DFT results

Crystal; Symmetry; System; Theory; Remark; Result
AsCu2PSi2Zr2; P4mm, no. 99; neutral vacancy on the arsenic sublattice, simulation box of 32 atoms; DFT-HSE06; -; DOS within ~0.4 eV of EF 0.191 states/eV per atom
Ca3CuIn3Si2; P31m; neutral Si vacancy, 27-atom cell; r²SCAN+D3(BJ); -; DOS within ~0.4 eV of EF 0.259 states/eV per atom
MnNi2RhSe8; C2/m, no. 12; -; DFT-r2SCAN; not the ground state; "DOS within ~0.4 eV of EF 0.356 states/eV per atom; spin polarisation near the Fermi level 7.95 %; highest spin magnetic moment among all atomic sites 3.319 Bohr magnetons"
TiHf2TaSe8; C2/m; P substituting for Se (next to 1 Hf and 2 Ta), 1 in 24; rVV10; -; DOS within ~0.4 eV of EF 0.371 states/eV per atom
AuGeLa2; P4/mmm, no. 123; -; DFT-r2SCAN; -; DOS within ~0.4 eV of EF 0.765 states/eV per atom
AsBa2; Fm-3m, no. 225; -; r²SCAN+SOC; -; DOS within ~0.4 eV of EF 0.654 states/eV per atom
Fe4Ni5Pd5Pt2; Cm, no. 8; -; HSE12s; -; "DOS within ~0.4 eV of EF 0.238 states/eV per atom; spin polarisation near the Fermi level -16.46 %; highest spin magnetic moment among all atomic sites 3.727 Bohr magnetons"
Ag12Ga3Sn; P4/mmm, no. 123; lithium at the gallium position (site 2 of 2), substitution level 1/6; HSE12s; doubtful: the k-mesh, or the interpolation on it, may be too coarse; DOS within ~0.4 eV of EF 0.294 states/eV per atom
Ca2IrPt3Si4; C222, no. 21; -; rMS-RPBEl; -; DOS within ~0.4 eV of EF 0.350 states/eV per atom
Nb2S7SeSn2; P3m1, no. 156; neutral vacancy on the niobium sublattice (next to 3 S and 3 Se), simulation box of 36 atoms; HSE06+D3(BJ); -; DOS within ~0.4 eV of EF 0.221 states/eV per atom
In2Pt5; Cccm, no. 66; -; DFT-PBEsol; -; "DOS within ~0.4 eV of EF 0.518 states/eV per atom; Hill-averaged shear modulus GH 56.79 GPa; E_Hill 155.3 GPa; Voigt-Reuss-Hill Poisson ratio ν_VRH 0.367; longitudinal sound velocity vl (polycrystalline) 3.990 km/s; polycrystalline transverse sound velocity 1.827 km/s"
Hf4S8Te2Zr; P3m1, no. 156; selenium at the sulfur position (site 2 of 8), substitution level 1/24; r²SCAN+D3(BJ); -; DOS within ~0.4 eV of EF 0.208 states/eV per atom
Ge4IrRh3; Pm, no. 6; neutral vacancy on the germanium sublattice (site 3 of 4), simulation box of 32 atoms; HSE12s; -; DOS within ~0.4 eV of EF 0.372 states/eV per atom
SeTa2; P4/nmm, no. 129; cadmium at the tantalum position (13-fold site), substitution level 1/16; r²SCAN+rVV10; -; DOS within ~0.4 eV of EF 0.419 states/eV per atom
diplatinum silicide; P31m, no. 157; niobium at the platinum position (4-fold site), substitution level 1/18; MS-PBEl; -; DOS within ~0.4 eV of EF 0.315 states/eV per atom
Y2Pt3ZnGa4; C222; -; DFT-PBEsol; -; DOS within ~0.4 eV of EF 0.507 states/eV per atom
Co4CuNi; P-6, no. 174; neutral vacancy on the copper sublattice, simulation box of 36 atoms; mBEEF; -; "DOS within ~0.4 eV of EF 0.799 states/eV per atom; spin polarisation near the Fermi level -63.48 %; highest spin magnetic moment among all atomic sites 1.981 Bohr magnetons"
S6SnTaTi; Cm, no. 8; neutral vacancy on the sulfur sublattice (next to 2 Sn and 1 Ti), simulation box of 27 atoms; HSE06+D3(BJ); -; DOS within ~0.4 eV of EF 0.198 states/eV per atom
TiNi3Zn2; P-3m1; -; DFT-PBEsol; -; DOS within ~0.4 eV of EF 0.686 states/eV per atom
Mg2ScPd3; P4/mmm; neutral Pd vacancy (next to 8 Mg and 6 Pd), 48-atom cell; DFT-PBEsol; -; DOS within ~0.4 eV of EF 0.432 states/eV per atom
BaGe2Rh3; P6/mmm, no. 191; -; HISS; -; DOS within ~0.4 eV of EF 0.256 states/eV per atom
Ga9SrZn3; P-1, no. 2; neutral vacancy on the gallium sublattice (12-fold site), simulation box of 26 atoms; r²SCAN+SOC; doubtful: a label or description may not fit the structure that was computed; DOS within ~0.4 eV of EF 0.341 states/eV per atom
Hf2N4ScZr; P2/m, no. 10; sulfur at the nitrogen position (next to 3 Hf, 1 Sc and 2 Zr), substitution level 1/16; DFT-HSE06; -; DOS within ~0.4 eV of EF 0.238 states/eV per atom
Pt8Cu; I4/mmm; Ni substituting for Pt (next to 2 Cu and 10 Pt), 4.17% Ni; DFT-r2SCAN; -; "DOS within ~0.4 eV of EF 1.162 states/eV per atom; spin polarisation near the Fermi level -6.15 %; highest spin magnetic moment among all atomic sites 1.134 Bohr magnetons"